Simulation summary

Calculations on TaNbO4 (space group P21) with HSE06 hybrid DFT yield a computed Eg (direct) of 1.57 eV, a volumetric mass density of 8.03 g/cm^3 and a formation energy ΔEcp relative to the most competing phases of 60 meV/atom.